Calculated properties

Experiment gives GaAs (F-43m) a longitudinal speed of sound of 5.09 km/s (298 K), a transverse speed of sound of 3.35 km/s (300 K) and a Debye temperature of 360 K (effective value at 300 K). When wurtzite GaAs is calculated with DFT (LDA), the longitudinal acoustic velocity (polycrystalline average) is 4.995 km/s, the shear sound speed (polycrystalline) is 2.852 km/s and the elastic Debye temperature θD is 335.1 K.
When TaSi2 in I4/mmm, no. 139 (in the unit cell of ZrSi2) is calculated with DFT (PBE), the average DOS within approximately ±0.2 eV of the Fermi level is 0.296 states/eV per atom and the Fermi-surface average of vF is 6.893 10⁵ m/s.
When CoRu in Pm, no. 6 is calculated with AM05, the average DOS within approximately ±0.2 eV of the Fermi level is 1.359 states/eV per atom, the spin polarization near the Fermi level is -9.59 % and the largest atomic spin magnetic moment is 1.397 μB.
We ran PET-OMAD-S (machine-learned potential) on AuBS2 in I-42d, no. 122 and found that its lowest q = 0 optical phonon frequency ν_opt (minus sign if imaginary) is 19.60 1/cm.
When Pb8S7Se in P2/m, no. 10 (+1.5% equibiaxial strain in (001)) is calculated with hybrid DFT (HSE06), the calculated energy band gap is 0.8 eV.
When PbZrBa2O6 in Fm-3m, no. 225 is calculated with DFT (PBEsol) (remark: doubtful), the hole conductivity effective mass (directional harmonic mean) is 1.203 m_e.
When CuAu-I ordered GaInAs2 (ε_[110] = +3%, uniaxial) is calculated with HSE03 (remark: doubtful: it includes the strain energy of another functional's geometry), the strain energy is 1.961 meV atom⁻¹.
We ran PET-OMat-S (machine-learned potential) on TiAlN2 in P3m1 and found that its B0 is 191 GPa.
When SnPbS2 in R3m, no. 160 is calculated with AM05, the electron band mass is 0.39 m_e.
When NiCo5Ta2Ti2 in P4mm, no. 99 (ε_[001] = -2%, uniaxial) is calculated with DFT (PBEsol), the a-axis lattice constant is 3.036 Å, the c lattice constant is 13.71 Å, the density is 10.66 g/cc, the mean distance to the closest neighbouring atom is 2.522 Å, the shortest Ni–X distance (X in the first shell) is 2.464 Å and the first-shell Ni bond distance (max.) is 2.522 Å.
When In2O2Te in I4/mmm, no. 139 is calculated with DFT (PBE), the lowest q = 0 optical phonon frequency ν_opt (minus sign if imaginary) is -54.15 1/cm.
We ran DFT (PBEsol) on Ca2Ge in P63/mmc, no. 194 (under an applied pressure of 2 GPa) and found that its average DOS within approximately ±0.2 eV of the Fermi level is 0.086 states/eV per atom.